Computed values

At the rev-vdW-DF2 level, Al(N(CH3)2)2 adsorbed on Al-terminated D023-ZrAl3(110) shows a smallest bond length between Al of the adsorbate and Zr of the surface of 2.68 angstrom, a nearest-neighbor distance from adsorbate Al to surface Al of 2.79 angstrom, a smallest bond length between N of the adsorbate and Al of the surface of 2.12 angstrom, an internal Al-N bond length of the adsorbate of 1.95 angstrom and an internal C-N bond length of the adsorbate of 1.48 angstrom.